Relaxed structures from a DFT study of these cases:
- tricarbonyl(trimethylenemethane)ruthenium adsorbed on a full inhibitor layer of phenol (bound by phenol → C6H5O* + ½ H2; 5.6 per nm²) on bare TiN(100)
- the reaction Ru(tmm)(CO)3 → Ru(tmm)(CO)2* + CO* (Ru(tmm)(CO)3 = tricarbonyl(trimethylenemethane)ruthenium) at a full inhibitor layer of phenol (bound by phenol → C6H5O* + ½ H2; 5.6 per nm²) on bare TiN(100)
- the reaction [C6H5O]* + Ru(tmm)(CO)3 → [C6H5O]Ru(tmm)(CO)2* + CO (Ru(tmm)(CO)3 = tricarbonyl(trimethylenemethane)ruthenium) at a full inhibitor layer of phenol (bound by phenol → C6H5O* + ½ H2; 5.6 per nm²) on bare TiN(100)
- tricarbonyl(trimethylenemethane)ruthenium adsorbed on a full inhibitor layer of phenol (bound by phenol → C6H5O* + ½ H2; 5.6 per nm²), less one molecule per cell, on bare TiN(100)
- the reaction Ru(tmm)(CO)3 → Ru(tmm)(CO)2* + CO* (Ru(tmm)(CO)3 = tricarbonyl(trimethylenemethane)ruthenium) at a full inhibitor layer of phenol (bound by phenol → C6H5O* + ½ H2; 5.6 per nm²), less one molecule per cell, on bare TiN(100)
- the reaction [C6H5O]* + Ru(tmm)(CO)3 → [C6H5O]Ru(tmm)(CO)2* + CO (Ru(tmm)(CO)3 = tricarbonyl(trimethylenemethane)ruthenium) at a full inhibitor layer of phenol (bound by phenol → C6H5O* + ½ H2; 5.6 per nm²), less one molecule per cell, on bare TiN(100)

They can include metastable forms and reference structures, such as a clean host or a free molecule. Learned potentials proposed many of the starting structures, and made any amorphous part.

A slab (C67H56N80O13RuTi80), relaxed in r2SCAN+rVV10 with the first 80 atoms held:
297
Lattice="13.3585 0 0 0 13.3585 0 0 0 32.5" pbc="T T F"
N 0 0 6
N 6.679 0 6
Ti 4.676 0.668 6
Ti 11.355 0.668 6
N 2.672 1.336 6
N 9.351 1.336 6
Ti 0.668 2.004 6
Ti 7.347 2.004 6
N 5.343 2.672 6
N 12.023 2.672 6
Ti 3.34 3.34 6
Ti 10.019 3.34 6
N 1.336 4.008 6
N 8.015 4.008 6
Ti 6.011 4.676 6
Ti 12.691 4.676 6
N 4.008 5.343 6
N 10.687 5.343 6
Ti 2.004 6.011 6
Ti 8.683 6.011 6
N 0 6.679 6
N 6.679 6.679 6
Ti 4.676 7.347 6
Ti 11.355 7.347 6
N 2.672 8.015 6
N 9.351 8.015 6
Ti 0.668 8.683 6
Ti 7.347 8.683 6
N 5.343 9.351 6
N 12.023 9.351 6
Ti 3.34 10.019 6
Ti 10.019 10.019 6
N 1.336 10.687 6
N 8.015 10.687 6
Ti 6.011 11.355 6
Ti 12.691 11.355 6
N 4.008 12.023 6
N 10.687 12.023 6
Ti 2.004 12.691 6
Ti 8.683 12.691 6
Ti 0 0 8.112
Ti 6.679 0 8.112
N 4.676 0.668 8.112
N 11.355 0.668 8.112
Ti 2.672 1.336 8.112
Ti 9.351 1.336 8.112
N 0.668 2.004 8.112
N 7.347 2.004 8.112
Ti 5.343 2.672 8.112
Ti 12.023 2.672 8.112
N 3.34 3.34 8.112
N 10.019 3.34 8.112
Ti 1.336 4.008 8.112
Ti 8.015 4.008 8.112
N 6.011 4.676 8.112
N 12.691 4.676 8.112
Ti 4.008 5.343 8.112
Ti 10.687 5.343 8.112
N 2.004 6.011 8.112
N 8.683 6.011 8.112
Ti 0 6.679 8.112
Ti 6.679 6.679 8.112
N 4.676 7.347 8.112
N 11.355 7.347 8.112
Ti 2.672 8.015 8.112
Ti 9.351 8.015 8.112
N 0.668 8.683 8.112
N 7.347 8.683 8.112
Ti 5.343 9.351 8.112
Ti 12.023 9.351 8.112
N 3.34 10.019 8.112
N 10.019 10.019 8.112
Ti 1.336 10.687 8.112
Ti 8.015 10.687 8.112
N 6.011 11.355 8.112
N 12.691 11.355 8.112
Ti 4.008 12.023 8.112
Ti 10.687 12.023 8.112
N 2.004 12.691 8.112
N 8.683 12.691 8.112
N 6.682 0 10.234
Ti 4.678 0.669 10.224
Ti 11.357 0.668 10.23
N 2.673 1.337 10.234
Ti 0.67 2.004 10.23
Ti 7.349 2.004 10.224
N 12.025 2.672 10.233
Ti 3.342 3.34 10.231
Ti 10.021 3.342 10.223
N 8.017 4.009 10.234
Ti 6.013 4.677 10.231
Ti 12.693 4.677 10.223
N 4.01 5.344 10.234
Ti 2.006 6.013 10.224
Ti 8.685 6.012 10.231
N 0.002 6.681 10.234
Ti 4.678 7.348 10.224
Ti 11.357 7.348 10.231
N 9.353 8.015 10.234
Ti 0.67 8.684 10.232
Ti 7.349 8.684 10.224
N 5.345 9.352 10.234
Ti 3.341 10.02 10.231
Ti 10.022 10.019 10.224
N 1.338 10.687 10.234
Ti 6.013 11.355 10.231
Ti 12.693 11.357 10.224
N 10.689 12.024 10.234
Ti 2.006 12.691 10.224
Ti 8.685 12.692 10.231
N 0.001 0.001 10.266
N 9.353 1.336 10.266
N 5.345 2.673 10.266
N 1.338 4.007 10.267
N 10.688 5.345 10.266
N 6.681 6.679 10.266
N 2.673 8.017 10.267
N 12.025 9.351 10.267
N 8.017 10.688 10.266
N 4.01 12.023 10.266
Ti 2.671 1.341 12.217
Ti 12.027 2.668 12.216
Ti 8.015 4.013 12.217
Ti 4.011 5.339 12.218
Ti -0.001 6.685 12.218
Ti 9.355 8.01 12.218
Ti 5.343 9.356 12.218
Ti 1.34 10.684 12.219
Ti 10.687 12.028 12.217
Ti 6.684 13.355 12.218
N 4.676 0.666 12.301
N 11.357 0.671 12.324
N 0.671 2.002 12.324
N 7.347 2.006 12.302
N 3.341 3.343 12.325
N 10.02 3.338 12.3
N 6.015 4.675 12.326
N 12.688 4.678 12.301
N 2.005 6.009 12.302
N 8.685 6.014 12.326
N 4.675 7.349 12.302
N 11.358 7.346 12.327
N 0.67 8.686 12.327
N 7.348 8.679 12.301
N 3.344 10.019 12.326
N 10.019 10.02 12.301
N 6.013 11.358 12.326
N 12.692 11.354 12.304
N 2.002 12.693 12.303
N 8.688 12.69 12.325
Ti 9.347 1.351 12.568
Ti 5.352 2.658 12.573
Ti 1.329 4.021 12.57
Ti 10.695 5.328 12.576
Ti 6.674 6.693 12.577
Ti 2.681 8.001 12.573
Ti 12.016 9.366 12.575
Ti 8.025 10.672 12.57
Ti 4.002 12.038 12.574
Ti 0.008 13.348 12.577
O 9.27 1.407 14.389
O 5.341 2.555 14.391
O 1.234 4.065 14.386
O 10.684 5.223 14.397
O 6.59 6.742 14.396
O 2.675 7.9 14.393
O 11.928 9.421 14.395
O 8.015 10.563 14.388
O 3.912 12.096 14.393
O 13.354 13.259 14.399
H 7.4 12.965 14.839
H 2.789 2.124 14.893
H 8.137 4.78 14.915
H 4.721 4.954 14.902
H 0.121 7.486 14.89
H 10.061 7.626 14.889
H 5.456 10.133 14.866
H 2.032 10.312 14.878
H 10.802 12.842 14.896
H 12.712 2.304 14.951
C 8.748 1.113 15.583
C 4.816 2.318 15.597
C 0.756 3.803 15.605
C 10.167 4.988 15.607
C 6.092 6.46 15.604
C 2.147 7.669 15.598
C 11.42 9.139 15.599
C 7.478 10.325 15.588
C 3.402 11.813 15.595
C 12.827 13.027 15.604
C 7.762 0.134 15.717
C 6.105 10.12 15.737
C 2.414 10.839 15.748
C 3.445 2.114 15.759
C 13.125 2.838 15.802
C 8.798 4.777 15.778
C 5.108 5.484 15.768
C 0.775 7.473 15.758
C 10.439 8.159 15.757
C 11.455 12.824 15.764
H 2.051 5.224 16.529
H 6.706 2.482 16.571
H 9.997 2.514 16.6
H 12.06 5.171 16.575
H 4.038 7.816 16.578
H 7.353 7.879 16.578
H 9.359 10.488 16.581
H 12.673 10.559 16.581
H 1.359 13.182 16.584
H 4.659 13.225 16.585
C 9.232 1.761 16.719
C 5.647 2.327 16.716
C 1.292 4.476 16.702
C 11.004 5.007 16.723
C 6.598 7.121 16.722
C 2.977 7.672 16.719
C 11.917 9.802 16.721
C 8.299 10.333 16.715
C 3.901 12.468 16.72
C 0.299 13.028 16.725
C 2.921 1.96 17.032
C 4.672 5.157 17.042
C 0.247 7.322 17.03
C 9.995 7.831 17.027
C 5.569 9.97 17.006
C 1.972 10.503 17.017
C 10.929 12.65 17.034
C 7.298 13.151 16.977
C 12.713 2.532 17.09
C 8.28 4.621 17.054
H 9.239 7.069 17.145
H 12.543 7.174 17.15
H 1.213 9.745 17.131
H 4.506 9.821 17.118
H 6.54 12.389 17.076
H 1.86 1.809 17.154
H 11.947 1.784 17.238
H 3.915 4.398 17.164
H 7.22 4.464 17.181
H 9.868 12.488 17.153
C 8.754 1.414 17.973
C 5.111 2.177 17.985
C 0.88 4.155 17.983
C 10.473 4.856 17.994
C 6.158 6.78 17.992
C 2.436 7.525 17.986
C 11.467 9.461 17.987
C 7.75 10.183 17.979
C 3.455 12.119 17.985
C 13.119 12.858 17.99
C 7.801 0.416 18.112
C 10.516 8.462 18.15
C 6.38 10.021 18.132
C 2.502 11.122 18.143
C 3.743 2.01 18.151
C 13.281 3.171 18.186
C 9.107 4.677 18.17
C 5.205 5.784 18.16
C 1.066 7.368 18.151
C 11.752 12.68 18.153
H 9.146 1.92 18.845
H 5.77 2.216 18.844
H 1.329 4.667 18.826
H 11.141 4.905 18.846
H 6.581 7.29 18.849
H 3.096 7.554 18.846
H 11.88 9.973 18.848
H 8.401 10.218 18.843
H 3.875 12.624 18.848
H 0.423 12.876 18.849
H 7.43 0.131 19.09
H 3.313 1.909 19.141
H 0.634 7.267 19.14
H 10.168 8.183 19.137
H 5.941 9.921 19.118
H 2.16 10.831 19.129
H 11.323 12.532 19.137
H 12.97 2.909 19.19
H 8.679 4.575 19.161
H 4.869 5.5 19.151
H 11.448 1.359 20.011
H 10.612 2.972 20.266
C 11.004 2.062 20.705
O 9.272 11.768 20.782
O 7.1 2.51 21.176
C 9.371 12.789 21.29
C 8.028 1.964 21.566
H 12.282 0.091 21.964
C 11.449 2.09 22.062
Ru 9.621 1.103 22.183
H 10.288 3.861 22.534
C 11.804 0.818 22.61
C 10.684 2.933 22.928
H 12.042 0.75 23.664
C 8.952 0.53 23.882
H 10.891 2.916 23.991
O 8.581 0.207 24.915

A slab (C67H56N80O13RuTi80), relaxed in r2SCAN+rVV10 with the first 80 atoms held:
297
Lattice="13.3585 0 0 0 13.3585 0 0 0 32.5" pbc="T T F"
N 0 0 6
N 6.679 0 6
Ti 4.676 0.668 6
Ti 11.355 0.668 6
N 2.672 1.336 6
N 9.351 1.336 6
Ti 0.668 2.004 6
Ti 7.347 2.004 6
N 5.343 2.672 6
N 12.023 2.672 6
Ti 3.34 3.34 6
Ti 10.019 3.34 6
N 1.336 4.008 6
N 8.015 4.008 6
Ti 6.011 4.676 6
Ti 12.691 4.676 6
N 4.008 5.343 6
N 10.687 5.343 6
Ti 2.004 6.011 6
Ti 8.683 6.011 6
N 0 6.679 6
N 6.679 6.679 6
Ti 4.676 7.347 6
Ti 11.355 7.347 6
N 2.672 8.015 6
N 9.351 8.015 6
Ti 0.668 8.683 6
Ti 7.347 8.683 6
N 5.343 9.351 6
N 12.023 9.351 6
Ti 3.34 10.019 6
Ti 10.019 10.019 6
N 1.336 10.687 6
N 8.015 10.687 6
Ti 6.011 11.355 6
Ti 12.691 11.355 6
N 4.008 12.023 6
N 10.687 12.023 6
Ti 2.004 12.691 6
Ti 8.683 12.691 6
Ti 0 0 8.112
Ti 6.679 0 8.112
N 4.676 0.668 8.112
N 11.355 0.668 8.112
Ti 2.672 1.336 8.112
Ti 9.351 1.336 8.112
N 0.668 2.004 8.112
N 7.347 2.004 8.112
Ti 5.343 2.672 8.112
Ti 12.023 2.672 8.112
N 3.34 3.34 8.112
N 10.019 3.34 8.112
Ti 1.336 4.008 8.112
Ti 8.015 4.008 8.112
N 6.011 4.676 8.112
N 12.691 4.676 8.112
Ti 4.008 5.343 8.112
Ti 10.687 5.343 8.112
N 2.004 6.011 8.112
N 8.683 6.011 8.112
Ti 0 6.679 8.112
Ti 6.679 6.679 8.112
N 4.676 7.347 8.112
N 11.355 7.347 8.112
Ti 2.672 8.015 8.112
Ti 9.351 8.015 8.112
N 0.668 8.683 8.112
N 7.347 8.683 8.112
Ti 5.343 9.351 8.112
Ti 12.023 9.351 8.112
N 3.34 10.019 8.112
N 10.019 10.019 8.112
Ti 1.336 10.687 8.112
Ti 8.015 10.687 8.112
N 6.011 11.355 8.112
N 12.691 11.355 8.112
Ti 4.008 12.023 8.112
Ti 10.687 12.023 8.112
N 2.004 12.691 8.112
N 8.683 12.691 8.112
N 6.682 0.001 10.234
Ti 4.678 0.671 10.224
Ti 11.356 0.669 10.231
N 2.673 1.337 10.234
Ti 0.67 2.006 10.232
Ti 7.351 2.005 10.225
N 12.025 2.672 10.234
Ti 3.342 3.34 10.232
Ti 10.021 3.341 10.225
N 8.017 4.009 10.234
Ti 6.013 4.676 10.232
Ti 12.693 4.676 10.225
N 4.01 5.344 10.234
Ti 2.006 6.013 10.224
Ti 8.686 6.012 10.232
N 0.002 6.681 10.234
Ti 4.678 7.348 10.224
Ti 11.357 7.348 10.232
N 9.353 8.015 10.234
Ti 0.67 8.684 10.232
Ti 7.349 8.685 10.224
N 5.345 9.352 10.234
Ti 3.341 10.02 10.232
Ti 10.022 10.019 10.223
N 1.338 10.687 10.234
Ti 6.013 11.355 10.231
Ti 12.693 11.356 10.224
N 10.689 12.024 10.233
Ti 2.006 12.691 10.224
Ti 8.685 12.693 10.23
N 0.001 0.002 10.267
N 9.353 1.336 10.267
N 5.345 2.673 10.267
N 1.338 4.008 10.267
N 10.688 5.345 10.267
N 6.682 6.679 10.266
N 2.673 8.017 10.267
N 12.025 9.351 10.267
N 8.017 10.689 10.266
N 4.01 12.023 10.266
Ti 2.671 1.341 12.218
Ti 12.026 2.669 12.218
Ti 8.016 4.012 12.219
Ti 4.012 5.34 12.218
Ti 0 6.685 12.219
Ti 9.355 8.012 12.218
Ti 5.344 9.356 12.219
Ti 1.34 10.683 12.218
Ti 10.687 12.028 12.216
Ti 6.684 13.355 12.218
N 4.677 0.667 12.3
N 11.355 0.671 12.324
N 0.672 2.004 12.326
N 7.348 2.005 12.303
N 3.342 3.343 12.326
N 10.02 3.338 12.304
N 6.015 4.674 12.325
N 12.69 4.678 12.302
N 2.005 6.01 12.301
N 8.685 6.014 12.326
N 4.675 7.349 12.301
N 11.358 7.347 12.326
N 0.67 8.686 12.327
N 7.349 8.681 12.302
N 3.344 10.018 12.326
N 10.019 10.021 12.3
N 6.014 11.359 12.325
N 12.691 11.352 12.3
N 2.002 12.693 12.301
N 8.687 12.691 12.325
Ti 9.347 1.348 12.578
Ti 5.352 2.658 12.575
Ti 1.33 4.023 12.574
Ti 10.696 5.331 12.576
Ti 6.674 6.694 12.572
Ti 2.681 8.001 12.574
Ti 12.015 9.366 12.575
Ti 8.026 10.675 12.566
Ti 4.002 12.038 12.569
Ti 0.007 13.345 12.57
O 9.268 1.394 14.4
O 5.343 2.552 14.394
O 1.244 4.08 14.393
O 10.688 5.233 14.395
O 6.583 6.744 14.39
O 2.672 7.895 14.394
O 11.924 9.422 14.396
O 8.025 10.579 14.388
O 3.915 12.095 14.387
O 13.342 13.243 14.386
H 5.465 10.15 14.84
H 2.789 2.133 14.889
H 12.723 2.299 14.888
H 8.136 4.796 14.886
H 4.708 4.955 14.879
H 0.115 7.479 14.883
H 10.042 7.648 14.91
H 2.04 10.307 14.875
H 10.804 12.798 14.948
H 7.41 12.956 14.899
C 8.766 1.113 15.606
C 4.815 2.315 15.598
C 0.737 3.8 15.597
C 10.158 5 15.6
C 6.076 6.458 15.593
C 2.14 7.659 15.597
C 11.424 9.148 15.604
C 7.479 10.334 15.582
C 3.41 11.808 15.59
C 12.844 13.017 15.605
C 5.091 5.482 15.748
C 6.106 10.126 15.718
C 2.425 10.832 15.745
C 7.785 0.134 15.767
C 3.442 2.117 15.757
C 13.107 2.828 15.756
C 8.787 4.791 15.756
C 0.767 7.463 15.752
C 10.434 8.178 15.774
C 11.478 12.807 15.8
H 1.399 13.193 16.53
H 6.703 2.472 16.579
H 10.018 2.539 16.585
H 2.002 5.21 16.579
H 12.044 5.166 16.585
H 4.027 7.801 16.583
H 7.337 7.87 16.576
H 9.35 10.502 16.597
H 12.702 10.555 16.575
H 4.673 13.217 16.576
C 9.263 1.78 16.726
C 5.643 2.319 16.72
C 1.242 4.457 16.719
C 10.984 5.012 16.724
C 6.579 7.113 16.716
C 2.966 7.657 16.72
C 11.938 9.807 16.721
C 8.29 10.336 16.717
C 3.915 12.46 16.714
C 0.345 13.04 16.702
C 2.914 1.963 17.029
C 12.667 2.499 17.027
C 8.256 4.637 17.026
C 4.651 5.149 17.019
C 0.235 7.31 17.022
C 9.998 7.856 17.049
C 5.556 9.957 16.978
C 1.987 10.495 17.016
C 7.332 13.174 17.037
H 11.908 1.74 17.145
H 1.851 1.817 17.147
H 3.892 4.39 17.136
H 7.195 4.479 17.142
H 12.531 7.163 17.138
H 1.229 9.736 17.132
H 4.493 9.804 17.078
C 10.985 12.663 17.088
H 9.236 7.101 17.175
H 6.57 12.419 17.157
H 9.926 12.501 17.236
C 8.804 1.45 17.992
C 5.101 2.165 17.987
C 0.795 4.116 17.986
C 10.44 4.863 17.989
C 6.134 6.768 17.983
C 2.421 7.509 17.986
C 11.498 9.47 17.992
C 7.727 10.161 17.972
C 3.473 12.112 17.98
C 13.197 12.904 17.984
C 13.198 3.122 18.149
C 5.181 5.771 18.142
C 1.051 7.353 18.146
C 6.358 9.989 18.112
C 2.521 11.113 18.139
C 7.846 0.459 18.156
C 3.733 2.004 18.15
C 9.071 4.694 18.15
C 10.538 8.483 18.166
C 11.835 12.732 18.185
H 5.759 2.193 18.847
H 1.218 4.621 18.846
H 6.557 7.269 18.845
H 3.079 7.534 18.847
H 11.938 9.975 18.845
H 8.368 10.178 18.843
H 3.896 12.612 18.842
H 0.518 12.952 18.826
H 9.213 1.972 18.85
H 11.096 4.9 18.851
H 7.473 0.202 19.14
H 3.301 1.897 19.138
H 12.855 2.838 19.137
H 8.635 4.596 19.138
H 4.84 5.483 19.13
H 0.615 7.251 19.133
H 5.909 9.863 19.091
H 2.181 10.824 19.127
H 10.198 8.201 19.157
H 11.438 12.641 19.188
H 9.299 12.375 20.1
H 10.109 10.737 20.255
C 9.605 11.561 20.746
O 5.654 12.299 20.83
O 7.688 8.097 21.067
C 6.527 11.75 21.326
C 7.782 9.155 21.493
H 8.765 0.318 22.137
C 9.892 11.823 22.121
Ru 8.019 10.92 22.191
H 10.639 9.817 22.474
C 9.072 12.824 22.731
C 10.123 10.659 22.919
H 9.157 12.991 23.797
C 7.15 10.626 23.871
H 10.233 10.772 23.99
O 6.666 10.463 24.894

A slab (C61H51N80O12RuTi80), relaxed in r2SCAN+rVV10 with the first 80 atoms held:
285
Lattice="13.3585 0 0 0 13.3585 0 0 0 32.5" pbc="T T F"
N 0 0 6
N 6.679 0 6
Ti 4.676 0.668 6
Ti 11.355 0.668 6
N 2.672 1.336 6
N 9.351 1.336 6
Ti 0.668 2.004 6
Ti 7.347 2.004 6
N 5.343 2.672 6
N 12.023 2.672 6
Ti 3.34 3.34 6
Ti 10.019 3.34 6
N 1.336 4.008 6
N 8.015 4.008 6
Ti 6.011 4.676 6
Ti 12.691 4.676 6
N 4.008 5.343 6
N 10.687 5.343 6
Ti 2.004 6.011 6
Ti 8.683 6.011 6
N 0 6.679 6
N 6.679 6.679 6
Ti 4.676 7.347 6
Ti 11.355 7.347 6
N 2.672 8.015 6
N 9.351 8.015 6
Ti 0.668 8.683 6
Ti 7.347 8.683 6
N 5.343 9.351 6
N 12.023 9.351 6
Ti 3.34 10.019 6
Ti 10.019 10.019 6
N 1.336 10.687 6
N 8.015 10.687 6
Ti 6.011 11.355 6
Ti 12.691 11.355 6
N 4.008 12.023 6
N 10.687 12.023 6
Ti 2.004 12.691 6
Ti 8.683 12.691 6
Ti 0 0 8.112
Ti 6.679 0 8.112
N 4.676 0.668 8.112
N 11.355 0.668 8.112
Ti 2.672 1.336 8.112
Ti 9.351 1.336 8.112
N 0.668 2.004 8.112
N 7.347 2.004 8.112
Ti 5.343 2.672 8.112
Ti 12.023 2.672 8.112
N 3.34 3.34 8.112
N 10.019 3.34 8.112
Ti 1.336 4.008 8.112
Ti 8.015 4.008 8.112
N 6.011 4.676 8.112
N 12.691 4.676 8.112
Ti 4.008 5.343 8.112
Ti 10.687 5.343 8.112
N 2.004 6.011 8.112
N 8.683 6.011 8.112
Ti 0 6.679 8.112
Ti 6.679 6.679 8.112
N 4.676 7.347 8.112
N 11.355 7.347 8.112
Ti 2.672 8.015 8.112
Ti 9.351 8.015 8.112
N 0.668 8.683 8.112
N 7.347 8.683 8.112
Ti 5.343 9.351 8.112
Ti 12.023 9.351 8.112
N 3.34 10.019 8.112
N 10.019 10.019 8.112
Ti 1.336 10.687 8.112
Ti 8.015 10.687 8.112
N 6.011 11.355 8.112
N 12.691 11.355 8.112
Ti 4.008 12.023 8.112
Ti 10.687 12.023 8.112
N 2.004 12.691 8.112
N 8.683 12.691 8.112
N 6.678 -0.001 10.236
Ti 4.676 0.667 10.228
Ti 11.363 0.665 10.229
N 2.672 1.335 10.236
Ti 0.663 1.992 10.226
Ti 7.339 2.007 10.227
N 12.022 2.671 10.232
Ti 3.337 3.341 10.228
Ti 10.004 3.301 10.219
N 8.015 4.006 10.234
Ti 6.01 4.666 10.227
Ti 12.726 4.662 10.212
N 4.008 5.344 10.237
N 10.686 5.342 10.248
Ti 2.008 6.025 10.223
Ti 8.645 6.022 10.215
N 0 6.679 10.232
Ti 4.682 7.347 10.232
Ti 11.365 7.381 10.211
N 9.35 8.013 10.233
Ti 0.675 8.681 10.224
Ti 7.35 8.689 10.231
N 5.343 9.351 10.236
Ti 3.34 10.019 10.226
Ti 10.011 10.019 10.229
N 1.336 10.687 10.236
Ti 6.007 11.354 10.227
Ti 12.69 11.352 10.231
N 10.687 12.021 10.237
Ti 2.005 12.69 10.227
Ti 8.684 12.694 10.226
N 9.349 1.328 10.269
N 5.34 2.671 10.267
N 1.342 4.007 10.269
N 6.674 6.68 10.271
N 2.676 8.017 10.265
N 12.024 9.357 10.273
N 8.014 10.688 10.269
N 4.007 12.023 10.268
N 0 13.355 10.27
Ti 6.678 0 12.218
Ti 2.671 1.335 12.216
Ti 12.019 2.671 12.217
Ti 8.014 4.004 12.222
Ti 4.007 5.347 12.22
Ti 10.69 5.344 12.21
Ti 0.002 6.68 12.215
Ti 9.352 8.013 12.218
Ti 5.343 9.351 12.22
Ti 1.336 10.689 12.218
Ti 10.689 12.021 12.22
N 4.674 0.669 12.319
N 11.353 0.666 12.323
N 0.667 2.001 12.31
N 7.34 2.005 12.316
N 3.336 3.341 12.323
N 10.023 3.346 12.336
N 6.01 4.676 12.311
N 12.671 4.681 12.326
N 2.007 6.022 12.309
N 8.701 6.003 12.335
N 4.678 7.346 12.326
N 11.35 7.328 12.327
N 0.676 8.681 12.308
N 7.347 8.683 12.32
N 3.341 10.021 12.312
N 10.022 10.016 12.323
N 6.01 11.355 12.314
N 12.692 11.357 12.328
N 2 12.691 12.316
N 8.683 12.689 12.312
Ti 1.323 4.012 12.539
Ti 0.001 0.004 12.602
Ti 9.348 1.335 12.56
Ti 5.341 2.672 12.595
Ti 6.696 6.67 12.575
Ti 2.671 8.022 12.591
Ti 12.026 9.335 12.556
Ti 8.014 10.691 12.581
Ti 4.007 12.022 12.594
O 0 0.058 14.417
O 9.269 1.338 14.4
O 5.313 2.712 14.406
O 1.211 4.085 14.351
O 6.791 6.639 14.396
O 2.708 8.08 14.411
O 12.096 9.251 14.377
O 8.031 10.732 14.394
O 4.004 12.038 14.4
H 9.643 3.9 14.813
H 5.247 8.621 14.91
H 8.904 8.09 15.057
H 2.815 2.558 15.182
H 12.449 2.863 15.293
H 10.491 10.915 15.277
H 5.741 0.331 15.446
C 0.661 4.315 15.542
H 0.149 11.119 15.489
C 9.099 1.963 15.567
C 7.293 6.769 15.625
C 3.244 8.27 15.622
H 11.092 0.149 15.698
C 13.234 0.254 15.735
C 4.881 2.879 15.663
C 9.332 3.338 15.689
C 12.479 9.248 15.651
C 8.38 10.902 15.671
C 4.166 12.251 15.71
C 4.6 8.557 15.781
C 8.417 7.563 15.875
C 3.528 2.757 15.974
C 12.9 3.593 15.96
C 9.724 10.983 16.041
H 1.991 0.39 16.056
H 2.141 5.765 16.064
H 11.555 7.357 16.079
C 13.214 10.322 16.161
C 5.123 13.16 16.164
C 11.968 0.274 16.323
H 2.641 10.847 16.254
H 6.351 10.919 16.335
H 6.848 3.24 16.408
C 1.26 5.236 16.403
C 1.015 0.408 16.523
H 5.738 5.588 16.486
C 12.103 8.197 16.491
H 8.528 0.163 16.59
H 1.373 7.968 16.61
C 7.384 10.974 16.643
C 3.375 11.552 16.622
C 8.715 1.226 16.693
C 5.805 3.144 16.671
C 6.634 6.155 16.692
C 2.426 8.166 16.75
C 9.216 3.958 16.924
H 9.411 5.02 17.008
C 5.131 8.685 17.056
C 8.853 7.748 17.182
H 6.188 8.869 17.174
C 3.108 2.918 17.285
C 12.421 3.76 17.251
H 9.69 8.405 17.373
C 10.056 11.11 17.383
C 5.284 -0.001 17.527
H 2.055 2.839 17.516
C 0.157 10.37 17.514
H 11.577 3.172 17.581
C 11.856 0.444 17.695
C 0.761 5.405 17.683
H 11.099 11.156 17.666
C 12.405 8.261 17.844
C 0.887 0.565 17.896
H 6.037 0.695 17.87
C 8.615 1.857 17.925
H 0.706 11.22 17.901
C 5.373 3.29 17.98
C 7.094 6.324 17.986
C 2.971 8.303 18.017
C 7.728 11.106 17.979
C 3.543 11.765 17.981
H 10.871 0.463 18.143
C 8.872 3.22 18.051
C 13.028 4.661 18.118
C 8.2 7.127 18.242
C 4.328 8.551 18.178
C 4.025 3.183 18.296
H 1.245 6.11 18.348
C 13.1 9.348 18.362
C 9.064 11.172 18.355
C 4.495 12.67 18.44
C 12.989 0.588 18.487
H 1.782 0.666 18.498
H 12.087 7.454 18.494
H 2.927 11.218 18.683
H 6.941 11.155 18.722
H 8.34 1.271 18.795
H 6.106 3.484 18.755
H 6.556 5.854 18.801
H 2.322 8.224 18.882
H 8.797 3.708 19.016
H 12.651 4.777 19.128
H 4.76 8.647 19.167
H 3.686 3.304 19.318
H 8.546 7.29 19.256
H 13.333 9.388 19.419
H 9.33 11.268 19.4
H 4.623 12.836 19.503
H 12.892 0.732 19.557
O 1.098 11.651 20.632
O 10.599 8.977 20.66
O 10.254 0.319 20.752
C 11.052 9.909 21.144
C 0.072 11.557 21.13
C 10.838 12.804 21.207
Ru 11.787 11.401 22.096
C 12.605 10.209 23.806
H 12.166 9.225 23.904
H 0.324 10.262 23.901
C 10.43 11.252 23.873
C 12.422 12.614 23.868
H 11.84 0.157 24.014
H 9.942 10.291 23.973
H 9.803 12.122 24.019
H 0.137 12.72 23.963
C 11.825 11.351 24.173
